TlNaTeBr4Cl2 (space group C2) by r2SCAN meta-GGA => m_h* (harmonic average over directions) 1.109 mₑ
AgInMg2Se4 (space group I-42m) by LAK => m_h* (harmonic average over directions) 0.517 mₑ
CuAgCdGeS2Te2 (space group P1) by r2SCAN meta-GGA => m_h* (harmonic average over directions) 0.221 mₑ, highest phonon frequency at q = 0 for the cell used in the calculation 339.5 cm⁻¹, mixing enthalpy with respect to C2 Cu2CdGeS2Te2 and C2 Ag2CdGeS2Te2 0.404 meV atom⁻¹
Cd2AlBiO6 (space group R3) by AM05 => m_h* (harmonic average over directions) 1.920 mₑ
Y2C3N6 (space group C2/m) by HISS (remark: doubtful) => m_h* (harmonic average over directions) 1.589 mₑ
Mg4SnS3Se2 (space group Imm2) by DFT-LDA => m_h* (harmonic average over directions) 0.244 mₑ
Pb3Sn2Se2Te3 (space group R3m) by r2SCAN meta-GGA (remark: doubtful) => m_h* (harmonic average over directions) 0.108 mₑ
KNa2RbSe2 (space group P4mm) by DFT (PBEsol) (remark: doubtful) => m_h* (harmonic average over directions) 1.191 mₑ
Al4AsP2Sb (space group Amm2) by MGGAC => m_h* (harmonic average over directions) 0.323 mₑ
AuBa2N (space group R-3m) by DFT-LDA (remark: doubtful) => m_h* (harmonic average over directions) 0.504 mₑ
AsAuSr2 (space group R3m) by LDA (VWN) (remark: doubtful: the gap is so narrow that the bands may be inverted) => m_h* (harmonic average over directions) 1.307 mₑ
AuO3V (space group Cm) by optB88-vdW => m_h* (harmonic average over directions) 1.006 mₑ
BaCuAgO2 (space group C2/c) by r2SCAN+rVV10 => m_h* (harmonic average over directions) 0.889 mₑ, mixing enthalpy with respect to I41/amd BaCu2O2 and I41/amd BaAg2O2 -11.80 meV atom⁻¹
Mg3Mn2HgSe6 (space group P3m1) by r2SCAN+rVV10 (remark: not the ground state) => m_h* (harmonic average over directions) 0.432 mₑ, largest atomic spin magnetic moment 4.502 μ_B
GeLi2S4Sn (space group Cm) by BEEF-vdW (remark: doubtful) => m_h* (harmonic average over directions) 0.755 mₑ
As4Mg3Mo (space group Pmn2_1) by DFT (PBEsol) (remark: doubtful) => m_h* (harmonic average over directions) 0.665 mₑ